With LDA, we obtain for a ScNbO$_{4}$(010) slab (C2/c) (10.5 Å thick film) (remark: doubtful: the cells may differ in a second way, such as a distortion that only some of them made, so their differences needn't come from the stated change) a CBM depth below vacuum of 3.51 eV. Calculations on Bi$_{Si}$ in MgCu$_{2}$SiSe$_{4}$ (Pmn2$_{1}$) (1-in-4 replacement) with LDA (remark: doubtful: it includes the strain energy of another functional's geometry) yield a substitution energy E$_{sub}$ of 1.79 eV. Calculations on neutral V$_{La}$ in CaLa$_{2}$Cu$_{4}$Si$_{4}$ (Immm) (33-atom host supercell) with HSE06 yield an electronic density of states near the Fermi level (within about 0.4 eV) of 0.357 states/eV per atom. Calculations on MnCo2Sn (Fm-3m) with r²SCAN yield an electronic density of states near the Fermi level (within about 0.4 eV) of 0.545 states/eV per atom, a near-E$_{F}$ spin polarization of 1.07 % and a maximum site-projected spin moment of 3.460 μB. As measured, it has an ordered moment of 3.6 μB (L2_1, for Mn). Calculations on neutral Al$_{Sc}$ (8-fold site) in Sc$_{4}$Ag$_{2}$ZnAl (R-3m) (32-atom host supercell) with PBEsol yield an electronic density of states near the Fermi level (within about 0.4 eV) of 0.893 states/eV per atom. With r2SCAN+D3(BJ), we obtain for BaMg2P2O8 (R-3) (remark: doubtful: it includes the strain energy of another functional's geometry) a formation energy from the elements of -3.07 eV per atom. Calculations on a Sc$_{2}$C(11-20) slab (P-3m1) (8.2 Å thick film) with PBEsol yield a surface energy of 1.73 J m⁻². Calculations on Ti$_{Cr}$ in C11b Cr$_{2}$Al (I4/mmm) (1-in-18 replacement) with PBEsol yield a substitution energy E$_{sub}$ of 0.12 eV. Calculations on a V$_{2}$MoMn(110) slab (F-43m) (6.2 Å thick film) with PBEsol yield an electronic density of states near the Fermi level (within about 0.2 eV) of 1.220 states/eV per atom. With SCAN, we obtain for CaMgAgInSe$_{4}$ (I-4) (remark: doubtful: it includes the strain energy of another functional's geometry) a formation energy from the elements of -1.08 eV per atom. Calculations on neutral V$_{Ni}$ in CoNi$_{2}$AgAl$_{4}$ (P4/mmm) (32-atom host supercell) with HISS yield an electronic density of states near the Fermi level (within about 0.4 eV) of 0.194 states/eV per atom, a near-E$_{F}$ spin polarization of -9.50 %, a cell spin magnetic moment of 6.468 μB and a maximum site-projected spin moment of 1.571 μB. With PBEsol, we obtain for a CaHgSn(10-10) slab (P6$_{3}$mc) (16.6 Å thick film) an electronic density of states near the Fermi level (within about 0.2 eV) of 0.362 states/eV per atom. With HSE06, we obtain for AlB2-type MgB2 (P6/mmm) an electronic density of states near the Fermi level (within about 0.2 eV) of 0.197 states/eV per atom and an average Fermi velocity of 9.298 10⁵ m/s. With r2SCAN+D3(BJ)-ATM, we obtain for Ba$_{3}$Zn$_{2}$P$_{4}$ (C2/m) a cell volume per atom of 25.5 Å³ per atom. With PBEsol+D3(BJ), we obtain for a BeAs$_{2}$(001) slab (P2$_{1}$/c) (11.0 Å thick film) (remark: doubtful: it includes the strain energy of another functional's geometry) a surface energy of 1.35 J m⁻². With MACE-MPA-0 (machine-learned potential), we obtain for PdNiAuIn$_{2}$ (P3m1) an elastic stiffness constant C$_{44}$ of 21.51 GPa, a Hill-averaged Poisson ratio of 0.364, a longitudinal wave speed c$_{L}$ in a polycrystal of 3.479 km s⁻¹, an aggregate shear-wave velocity V$_{S}$ of 1.607 km s⁻¹ and a Debye temperature Θ$_{D}$ from the average sound velocity of 202.5 K.